Calculated properties

transition-state theory on r²SCAN+rVV10 run on a-SiO2 with an OH site density of 4.1 sites/nm², bis(cyclopentadienyl)ruthenium adsorbed on a full inhibitor layer of (dimethylamino)trimethylsilane (bound by SiMe3(NMe2) + H* → SiC3H9* + C2H7N; 2.8 per nm²), less one molecule per cell,, 1.45 nm² cell, gas at 10 Pa (remark: not checked against measurements; one patch of a glass that a learned potential made; the slab has a lower form; with estimated vibrations) finished: log10(θ) at adsorption-desorption equilibrium for the intact molecule, 250 °C, reactions ignored = -6.5